Calculated properties

In experiments on unstrained ZnS (4H, P63mc), the band gap is 3.85 eV. DFT (LDA) gives 4H-ZnS (P63mc) (-0.75% biaxial strain in the (0001) plane) a computed Eg (direct) of 2.104 eV.
As measured, Cu2S (P21/c) has a band gap of 1.2 eV (p-type). DFT (LDA) predicts that Cu2S (P43212) (-0.5% uniaxial strain along [110]) has a computed Eg of 0.7 eV.